DFT results

| compound | system | theory | remark | shortest bond from adsorbate O to surface Mo [Å] | shortest bond from adsorbate C to surface Mo [Å] | longest O-C bond length within the adsorbate [Å] | C-H bond length within the adsorbate [Å] |
|---|---|---|---|---|---|---|---|
| adsorbed HCOO on Mo(110) with preadsorbed F at 7.1 atoms/nm² | 1.12 nm² cell | rev-vdW-DF2 | the layer rearranges into a higher form than its reference, and a lower one may exist | 2.13 | 2.32 | 1.36 | 1.10 |